Computed values

TlAlSi2As4 [Ima2] / HSE06+D3 / magnetization M 0.00 μB per atom
Al-doped Ge wafer (1×10¹⁷ at./cm³) with a 30 nm P-doped surface layer (3×10²⁰ at./cm³) after thermal processing at 800 °C for 15 sec / r2SCAN solubilities by mass action, with pair-diffusion equations / active doping level at the surface 7.36 10¹⁹ cm⁻³
LaLuO2Br2 [Pmma] / DFT (r2SCAN) / formation energy per atom -3.19 eV/atom
ZrTi2B6 [P6/mmm] / DFT (r2SCAN) / magnetization M 0.00 μB per atom
(0001) LaYRu4 surface [P-3m1, No. 164] / DFT (PBE) / surface formation energy 1.20 J m-2
10^16.6 cm⁻³ Mg-doped GaN from growth at 1400 °C and anion share 1 / HSE (33% exact exchange) / acceptor ionization energy E_A 0.461 eV
Ac2Ru2Al [Cmce, No. 64] / DFT (r2SCAN) / formation energy per atom -0.32 eV/atom
Th2Sb [I4/mmm], (001) surface / RPBE / RPBE dissociative adsorption energy of CH4 (adjacent fragments) 0.06 eV